Calculated properties

* C$_{2}$H$_{4}$LiNaO$_{5}$ [P$\bar{1}$, No. 2]: r2SCAN+rVV10 specific heat c$_{v}$ at 298 K 1.28 J g⁻¹ K⁻¹
* MoO3 [Pc]: r²SCAN specific heat c$_{v}$ at 298 K 0.499 J g⁻¹ K⁻¹
* CsBiSiS$_{4}$ [P2$_{1}$/c, No. 14]: r2SCAN+rVV10 specific heat c$_{v}$ at 298 K 0.313 J g⁻¹ K⁻¹
* K6CdTe4 [P63mc]: r2SCAN+rVV10 specific heat c$_{v}$ at 298 K 0.314 J g⁻¹ K⁻¹
* NaGaH4 [Cmcm]: r²SCAN specific heat c$_{v}$ at 298 K 0.868 J g⁻¹ K⁻¹
* Ca$_{6}$SeS$_{5}$ [C2/m, No. 12]: r²SCAN specific heat c$_{v}$ at 298 K 0.578 J g⁻¹ K⁻¹
* La$_{2}$ZnS$_{4}$ [Pnma, No. 62]: r2SCAN+rVV10 specific heat c$_{v}$ at 298 K 0.345 J g⁻¹ K⁻¹
* PbUO$_{4}$ [Pbcm, No. 57]: r²SCAN specific heat c$_{v}$ at 298 K 0.248 J g⁻¹ K⁻¹
* luzonite Ga3AlAs4 [P-43m]: r²SCAN specific heat c$_{v}$ at 298 K 0.341 J g⁻¹ K⁻¹
* Ca3TeSe2 [P-3m1]: r2SCAN+rVV10 specific heat c$_{v}$ at 298 K 0.353 J g⁻¹ K⁻¹
* Ba$_{3}$CaF$_{8}$ [I4/mmm, No. 139]: r²SCAN specific heat c$_{v}$ at 298 K 0.456 J g⁻¹ K⁻¹
* AlPSe3S [P1]: r2SCAN+rVV10 specific heat c$_{v}$ at 298 K 0.402 J g⁻¹ K⁻¹
* tetragonal LaVO4 [I41/amd]: r²SCAN specific heat c$_{v}$ at 298 K 0.445 J g⁻¹ K⁻¹
* CaB$_{4}$O$_{6}$F$_{2}$ [P$\bar{1}$, No. 2]: r²SCAN specific heat c$_{v}$ at 298 K 0.826 J g⁻¹ K⁻¹
* ScNbO$_{4}$ [I4$_{1}$/a, No. 88]: r²SCAN specific heat c$_{v}$ at 298 K 0.553 J g⁻¹ K⁻¹
* Zn(H$_{2}$PO$_{4}$)$_{2}$·2H$_{2}$O [P2$_{1}$/c, No. 14]: r2SCAN+rVV10 specific heat c$_{v}$ at 298 K 0.869 J g⁻¹ K⁻¹